Calculated properties

- Mo2NiPt [Pmmn]: r²SCAN calculated VBM–CBM gap 0.00 eV
- ZrNi6Ga [P4/mmm]: r²SCAN mean Zr Bader volume 11.9 Å3, mean Ni Bader volume 12.1 Å3, mean Ga Bader volume 11.1 Å3
- C7H10N6O8S [P-1]: r²SCAN+rVV10 shifted to the HSE06 gap refractive index in the long-wavelength limit 1.92, high-frequency relative permittivity 3.67, index of refraction at 589 nm 2.05, static electronic birefringence 0.601, optical anisotropy Δn (589 nm) 0.753, photon energy hν at the 1 per micron onset of direct absorption 2.68 eV
- VCoIr2 [P4/mmm]: r²SCAN calculated VBM–CBM gap 0.00 eV
- PdAl6Si2 [P-62m]: r²SCAN mean atoms-in-molecules (AIM) charge on Pd -3.86 e, mean atoms-in-molecules (AIM) charge on Al 1.50 e, mean atoms-in-molecules (AIM) charge on Si -2.57 e
- Y5MgPd6 [Immm]: r²SCAN calculated VBM–CBM gap 0.00 eV
- SrLaCuTe3 [P21/m]: r²SCAN+rVV10 volume per atom 32.8 Å³/atom
- Ta3Pd2 [I4/mmm]: r²SCAN shortest Ta–Pd bond length 2.71 Å, shortest Ta–Ta distance 2.86 Å
- Y2Ag2Zn [P4/mbm]: r²SCAN shortest Ag–Ag distance 2.77 Å, shortest Y–Ag bond length 2.89 Å, shortest Ag–Zn bond length 2.99 Å
- C5H3NOS [P21/c]: r²SCAN+rVV10 VB1–VB2 splitting 0.00 eV
- Ca4Mg3Au [P4/mmm]: r²SCAN reflectance at 450 nm 56 %, reflectance at 550 nm 53 %, reflectance at 633 nm 62 %, reflectance at 650 nm 63 %
- Ca4CrN4 [P-1]: r²SCAN single-crystal elastic constant C24 12.9 GPa, single-crystal elastic constant C25 17.7 GPa, single-crystal elastic constant C26 2.6 GPa, single-crystal elastic constant C34 -10.1 GPa, single-crystal elastic constant C35 -8.6 GPa, single-crystal elastic constant C36 -2.9 GPa
- NaAgS2O3·H2O [Pc]: r²SCAN volume per atom 13.6 Å³/atom
- Hf2Ru5GeB2 [P4/mbm]: r²SCAN Hf 5d orbital occupancy per atom 2.8, occupied Hf 5d band centre relative to EF -2.84 eV, Ru 4d orbital occupancy per atom 7.3, occupied Ru 4d band centre relative to EF -2.67 eV, Ge 4s orbital occupancy per atom 1.2, occupied Ge 4s band centre relative to EF -9.70 eV
- BaSrAgIn [Amm2]: r²SCAN Ba-5d N(EF) per eV per Ba atom 0.85, Sr-4d N(EF) per eV per Sr atom 0.67, Ag-4d N(EF) per eV per Ag atom 0.042, In-5s N(EF) per eV per In atom 0.021, In-5p N(EF) per eV per In atom 1.17
- InTi2F8 [Immm]: r²SCAN+U F 2p orbital occupancy per atom 5.5, occupied F 2p band centre relative to EF -6.25 eV
- Cu2FeIrO4 [P-3m1]: r²SCAN+U m*_DOS (electrons) 18 m0, Nc at 300 K 2e+21 cm^-3, energy of the next same-spin conduction band above the lowest conduction band 0.00 eV, hole eff. mass 3.2 m0, hole density-of-states effective mass 6.9 m0, 300 K effective density of valence-band states NV 4.6e+20 cm^-3
- Y3Bi2As [I4/mmm]: r²SCAN+rVV10 unscreened Drude plasma frequency ħω_p 1.89 eV, first (lowest) plasmon energy 15.27 eV, solar absorptance αs (opaque) 60 %, daylight transmittance of a 10 nm film 35 %, hyperbolic bandwidth 0.00 eV, mean ε2 over 800–2500 nm (interband only, no Drude term) 9.3
- InS [Pnnm]: r²SCAN compression modulus 28 GPa
- Ce4C2IBr4 [C2/m]: r²SCAN+rVV10 density of states at the Fermi level with spin-orbit coupling 0.16 per eV per atom
- MoMnInC [P-3m1]: r²SCAN volume per atom 13.7 Å³/atom
- SbH4PO4F6 [C2/c]: r²SCAN+rVV10 mean atoms-in-molecules (AIM) charge on Sb 3.41 e, mean atoms-in-molecules (AIM) charge on H 0.68 e, mean atoms-in-molecules (AIM) charge on P 3.90 e, mean atoms-in-molecules (AIM) charge on O -1.43 e, mean atoms-in-molecules (AIM) charge on F -0.72 e
- KSr2ScCl8 [P2/m]: r²SCAN+rVV10 ΔEf -2.63 eV per atom
- Sr2Pt4SbAs3 [P-4m2]: r²SCAN hyperbolic bandwidth 0.00 eV, mean ε2 over 800–2500 nm (interband only, no Drude term) 30
- phosphosiderite (FePO4·2H2O): r²SCAN+U m*_DOS (electrons) 14 m0, Nc at 300 K 1.4e+21 cm^-3, energy of the next same-spin conduction band above the lowest conduction band 0.01 eV, hole eff. mass 5.5 m0, hole density-of-states effective mass 5.5 m0, 300 K effective density of valence-band states NV 3.2e+20 cm^-3
- Ba2CrCl6 [P21/c]: r²SCAN+U+rVV10 effective mass of electrons 22.00 m0
- Li2PaPd5 [I4/mmm]: r²SCAN mean Li Bader volume 3.1 Å3, mean Pa Bader volume 17.7 Å3, mean Pd Bader volume 19.9 Å3
- KTlPdBr6 [C2]: r²SCAN+rVV10 m*_DOS (electrons) 0.84 m0, Nc at 300 K 1.9e+19 cm^-3, energy difference between the first and second conduction bands 0.38 eV, hole eff. mass 6.3 m0, hole density-of-states effective mass 10 m0, 300 K effective density of valence-band states NV 8.3e+20 cm^-3
- KLi6BiO6 [R-3m]: HSE calculated minimum direct energy gap 3.38 eV, calculated electronic band gap Eg with SOC included 3.27 eV, calculated smallest same-k valence-to-conduction gap with SOC 3.42 eV
- Y5Co2Al [I4/mcm]: r²SCAN volume per atom 24.6 Å³/atom
- BaAgSn2S4 [Cmcm]: r²SCAN+rVV10 ΔEf -0.87 eV per atom
- RbAuPSeS2 [C2/m]: r²SCAN+rVV10 shifted to the HSE06 gap refractive index in the long-wavelength limit 2.36, high-frequency relative permittivity 5.57, index of refraction at 589 nm 2.52, static electronic birefringence 0.103, optical anisotropy Δn (589 nm) 0.084, photon energy hν at the 1 per micron onset of direct absorption 2.57 eV